r2SCAN gives a substitutional aluminum impurity at the gallium site (Al_Ga) in Ir2Ni5Ga (Fmmm, no. 69) (on 1 of 4 sublattice sites) an electronic density of states near the Fermi level (within about 0.4 eV) of 1.273 states/eV per atom. HSE12s gives titanium trialuminide (I4/mmm, no. 139) an electronic density of states near the Fermi level (within about 0.4 eV) of 0.295 states/eV per atom. r²SCAN+D3(BJ) predicts that ordered Hf0.6Zr0.4Se1.4Te0.6 (P3m1, no. 156) has an electronic density of states near the Fermi level (within about 0.4 eV) of 0.184 states/eV per atom. HSE06 predicts that Au substituting for Pt in LaPt2PdSi2 (C2/m) (1 in 8) has an electronic density of states near the Fermi level (within about 0.4 eV) of 0.358 states/eV per atom. r2SCAN predicts that N substituting for C (site 1 of 2) in Zr5C4O (C2/m) (1 in 12) has an electronic density of states near the Fermi level (within about 0.4 eV) of 0.287 states/eV per atom. vdW-DF-cx predicts that Zr substituting for Nb in TaNbW2 (F-43m) (1 in 8) has an electronic density of states near the Fermi level (within about 0.4 eV) of 0.737 states/eV per atom. GAM predicts that In4Sn2GaBi (P-4m2) has an electronic density of states near the Fermi level (within about 0.4 eV) of 0.497 states/eV per atom. N12 gives a neutral ruthenium vacancy (V_Ru) in LaMnRuC2 (I-4m2, no. 119) (25 atoms/cell) an electronic density of states near the Fermi level (within about 0.4 eV) of 0.718 states/eV per atom, a DOS spin polarization near E_F of -22.59 %, a total magnetic moment per cell of 6.192 μ_B and a highest spin magnetic moment among all atomic sites of 1.426 μ_B.